Computed values

We ran DFT-r2SCAN on ZrRb₂ClI₂Br₃ (Fmm2) and found that its hole effective mass (harmonic mean over directions) is 0.944 m_0 and its highest phonon frequency at q = 0 for the cell used in the calculation is 306.3 1/cm. We ran r2SCAN+D4+SOC on MgBaN₁₂ (F222) (remark: doubtful) and found that its hole effective mass (harmonic mean over directions) is 1.993 m_0. We ran DFT-PBEsol on CdCaO₂ (R3̄m) and found that its hole effective mass (harmonic mean over directions) is 0.767 m_0, its Voigt–Reuss–Hill shear modulus is 55.89 GPa, its Young's modulus E in the Hill approximation is 146.4 GPa, its stiffness matrix element C11 is 218.4 GPa and its stiffness matrix element C12 is 92.38 GPa. We ran MGGAC on GaBr₂I (C2/m) (remark: doubtful) and found that its hole effective mass (harmonic mean over directions) is 3.811 m_0. We ran DFT (LDA) on GaAgMg₂Te₄ (I4̄2m) and found that its hole effective mass (harmonic mean over directions) is 0.284 m_0. When AuCaBaAs (F4̄3m) is calculated with mTASK, the hole effective mass (harmonic mean over directions) is 0.264 m_0. When magnesium hexafluorostannate (Fm3̄m) is calculated with DFT (LDA) (remark: doubtful), the hole effective mass (harmonic mean over directions) is 2.696 m_0. When ordered PbS₀.₂Se₀.₆Te₀.₂ (R3m) is calculated with DFT-r2SCAN (remark: doubtful), the hole effective mass (harmonic mean over directions) is 0.145 m_0. When K2Li2SeTe (P4mm) is calculated with mBEEF (remark: doubtful), the hole effective mass (harmonic mean over directions) is 0.872 m_0. When Mg3HgZn2Te6 (P3m1) is calculated with DFT-PBEsol, the hole effective mass (harmonic mean over directions) is 0.227 m_0, the Voigt–Reuss–Hill shear modulus is 14.01 GPa, the Young's modulus E in the Hill approximation is 37.69 GPa, the stiffness matrix element C11 is 59.66 GPa and the stiffness matrix element C12 is 31.53 GPa. When cubic perovskite HgCsF₃ (-2.4% isotropic strain within the (111) plane) is calculated with PBEsol+D3(BJ) (remark: doubtful), the hole effective mass (harmonic mean over directions) is 0.761 m_0. When Al₃GaBP₅ (R3m) is calculated with DFT-r2SCAN, the hole effective mass (harmonic mean over directions) is 0.330 m_0. We ran DFT-PBEsol on ordered Cs₀.₅K₁.₅AgAs (Pm) (remark: doubtful) and found that its hole effective mass (harmonic mean over directions) is 3.141 m_0. We ran DFT-r2SCAN on CaSr₂B₂O₆ (C2/m) (remark: doubtful) and found that its hole effective mass (harmonic mean over directions) is 1.670 m_0. When RbCsS (P4₂/mmc) is calculated with DFT-PBEsol, the hole effective mass (harmonic mean over directions) is 1.867 m_0, the Voigt–Reuss–Hill shear modulus is 6.65 GPa, the Young's modulus E in the Hill approximation is 17.60 GPa, the stiffness matrix element C11 is 25.37 GPa and the stiffness matrix element C12 is 14.01 GPa. When ordered CsSbSe₀.₅Te₁.₅ (P1) is calculated with MS0 (remark: doubtful), the hole effective mass (harmonic mean over directions) is 1.978 m_0.